{"compound": "amorphous multicomponent oxide with In, Ga and Zn cations in a mole ratio of 1:2:1", "system": "O atom (bonded to 1 In and 2 Ga; 3.24 Å from the defect) at an O vacancy (charge 0; the missing O was bonded to 1 In, 1 Ga and 1 Zn; nearest metals Ga at 1.6 Å, Zn at 1.8 Å, In at 2.5 Å, Zn at 3.2 Å and Ga at 3.3 Å)", "method": "LAK on r2SCAN geometries", "remark": "such values missed their lab check; a learned potential made the glass", "quadrupole coupling C_Q of ¹⁷O [MHz]": 5.66}
{"compound": "amorphous In-Zn-O with In:Zn = 5:1", "system": "O atom (bonded to 4 In; 3.99 Å from the defect) at interstitial H (charge +1; as a hydroxyl; nearest metals Zn at 2.4 Å, In at 2.6 Å, Zn at 2.7 Å, In at 2.7 Å and In at 2.8 Å)", "method": "LAK on r2SCAN geometries", "remark": "such values missed their lab check; a learned potential made the glass; the sign means little, as η is near 1", "quadrupole coupling C_Q of ¹⁷O [MHz]": 1.62}
{"compound": "amorphous Ga-Zn-O with Ga:Zn = 1:5", "system": "O atom (bonded to 1 Ga and 3 Zn; 3.28 Å from the defect) at interstitial H (charge -1; as a hydroxyl; nearest metals Zn at 2.4 Å, Zn at 2.5 Å, Zn at 2.6 Å, Zn at 2.6 Å and Zn at 2.8 Å)", "method": "r2SCAN meta-GGA", "remark": "such values missed their lab check; a learned potential made the glass; it may ionize in a larger cell; metals trap two of the electrons, and in HSE06 such forms are almost never as stable as charge +1; includes a lasting rearrangement of the glass", "quadrupole coupling C_Q of ¹⁷O [MHz]": -2.82, "field-gradient asymmetry η": 0.49}
{"compound": "amorphous multicomponent oxide with In, Ga and Zn cations in a mole ratio of 3:1:1", "system": "O atom (bonded to 3 In and 1 Zn at 2.06 to 2.37 Å), defect-free, quenched sample 6", "method": "LAK on r2SCAN geometries", "remark": "such values missed their lab check; a learned potential made the glass", "quadrupole coupling C_Q of ¹⁷O [MHz]": 2.50}